When Cu3NbO4 (I23, #197) is calculated with r²SCAN, the mass density is 5.44 g cm⁻³, the decomposition energy (negative if stable) is 116 meV per atom and the crystal binding energy relative to isolated atoms is 5.12 eV atom⁻¹.
When Sc3Se3S (Pm-3m) is calculated with r2SCAN+rVV10, the mass density is 4.47 g cm⁻³, the decomposition energy (negative if stable) is 105 meV per atom, the crystal binding energy relative to isolated atoms is 5.35 eV atom⁻¹ and the density of states at the Fermi level is 0.24 per eV per atom.
We ran r²SCAN on CaNiSnN2 (P2_1/m, #11) and found that its mass density is 6.42 g cm⁻³, its decomposition energy (negative if stable) is 105 meV per atom, its crystal binding energy relative to isolated atoms is 4.33 eV atom⁻¹ and its density of states at the Fermi level is 0.21 per eV per atom.
We ran r²SCAN on CaGeO2(O2) (P2/c, #13) and found that its mass density is 3.56 g cm⁻³, its decomposition energy (negative if stable) is 239 meV per atom and its crystal binding energy relative to isolated atoms is 4.77 eV atom⁻¹.
When PbY2ZrO6 (C2, #5) is calculated with r²SCAN, the mass density is 6.69 g cm⁻³, the decomposition energy (negative if stable) is 102 meV per atom and the crystal binding energy relative to isolated atoms is 6.61 eV atom⁻¹.
We ran r2SCAN+U+rVV10 on Bi2FePdO6 (P-1, #2) and found that its mass density is 7.69 g cm⁻³ and its decomposition energy (negative if stable) is 171 meV per atom.
When Mg2CoSe3 (Cmc2_1, #36) is calculated with r²SCAN, the mass density is 3.85 g cm⁻³, the decomposition energy (negative if stable) is 32 meV per atom and the crystal binding energy relative to isolated atoms is 3.67 eV atom⁻¹.
When AlTa3N6 (Ia-3, #206) is calculated with r²SCAN, the mass density is 9.77 g cm⁻³, the decomposition energy (negative if stable) is 89 meV per atom and the crystal binding energy relative to isolated atoms is 6.88 eV atom⁻¹.
We ran r2SCAN+rVV10 on AgHf2Se4 (P6_3/mmc, #194) and found that its mass density is 8.07 g cm⁻³, its decomposition energy (negative if stable) is 147 meV per atom, its crystal binding energy relative to isolated atoms is 5.08 eV atom⁻¹ and its density of states at the Fermi level is 0.35 per eV per atom.
When ordered GaSb0.5As0.5 (Pna2_1, #33) is calculated with r2SCAN+rVV10, the mass density is 5.52 g cm⁻³, the decomposition energy (negative if stable) is 26 meV per atom and the crystal binding energy relative to isolated atoms is 3.28 eV atom⁻¹.
When InGeSbO6 (P312, #149) is calculated with r²SCAN, the mass density is 6.60 g cm⁻³, the decomposition energy (negative if stable) is 14 meV per atom and the crystal binding energy relative to isolated atoms is 4.62 eV atom⁻¹.
When Ca2GaSnN3 (P-1) is calculated with r²SCAN, the mass density is 4.96 g cm⁻³ and the crystal binding energy relative to isolated atoms is 4.21 eV atom⁻¹.
As measured, ZnSiAs2 (I-42d) has a density of 4.7 g/cm³ (chalcopyrite). We ran r²SCAN on chalcopyrite ZnSiAs2 and found that its mass density is 4.71 g cm⁻³, its decomposition energy (negative if stable) is -107 meV per atom and its crystal binding energy relative to isolated atoms is 3.24 eV atom⁻¹.
We ran r²SCAN on LiBrF4 (P4/nmm, #129) and found that its mass density is 2.69 g cm⁻³, its decomposition energy (negative if stable) is 45 meV per atom and its crystal binding energy relative to isolated atoms is 2.72 eV atom⁻¹.
We ran r²SCAN on Ti4B2N (P-3m1, #164) and found that its mass density is 4.61 g cm⁻³, its crystal binding energy relative to isolated atoms is 6.17 eV atom⁻¹ and its density of states at the Fermi level is 0.752 per eV per atom.
We ran r2SCAN+rVV10 on Rb6Hg3PbSn2 (Cmcm, #63) and found that its mass density is 5.56 g cm⁻³, its decomposition energy (negative if stable) is 63 meV per atom, its crystal binding energy relative to isolated atoms is 1.67 eV atom⁻¹ and its density of states at the Fermi level is 0.05 per eV per atom.
In the lab, LiFeO2 (cubic, Fm-3m) shows a density of 4.368 g/cm³ (single crystal). We ran r2SCAN+U on LiFeO2 (P41212) and found that its mass density is 3.42 g cm⁻³.
When NaCaCd2GeBi (P2_1/m, #11) is calculated with r²SCAN, the mass density is 6.16 g cm⁻³, the decomposition energy (negative if stable) is 28 meV per atom, the crystal binding energy relative to isolated atoms is 2.35 eV atom⁻¹ and the density of states at the Fermi level is 0.03 per eV per atom.
We ran r²SCAN on CoVWN4 (P2/m, #10) and found that its mass density is 7.97 g cm⁻³, its crystal binding energy relative to isolated atoms is 5.45 eV atom⁻¹ and its density of states at the Fermi level is 0.212 per eV per atom.
We ran r²SCAN on Mg3W5Ag2 (P4/mmm) and found that its mass density is 12.10 g cm⁻³, its decomposition energy (negative if stable) is 702 meV per atom, its crystal binding energy relative to isolated atoms is 4.46 eV atom⁻¹ and its density of states at the Fermi level is 0.42 per eV per atom.
We ran r²SCAN on CaNb4Pd2 (I4/mmm, #139) and found that its mass density is 7.88 g cm⁻³, its decomposition energy (negative if stable) is 77 meV per atom, its crystal binding energy relative to isolated atoms is 5.38 eV atom⁻¹ and its density of states at the Fermi level is 0.84 per eV per atom.
When MgAl2Se4 (I-42m, #121) is calculated with r2SCAN+rVV10, the mass density is 3.76 g cm⁻³ and the crystal binding energy relative to isolated atoms is 4.01 eV atom⁻¹.
We ran r2SCAN+rVV10 on Cu3AgPO2 (P3m1) and found that its mass density is 6.94 g cm⁻³, its decomposition energy (negative if stable) is 229 meV per atom, its crystal binding energy relative to isolated atoms is 4.19 eV atom⁻¹ and its density of states at the Fermi level is 0.15 per eV per atom.
We ran r²SCAN on Zr3Co5Ni16 (P-43m, #215) and found that its mass density is 8.61 g cm⁻³, its decomposition energy (negative if stable) is 95 meV per atom, its crystal binding energy relative to isolated atoms is 4.94 eV atom⁻¹ and its density of states at the Fermi level is 0.86 per eV per atom.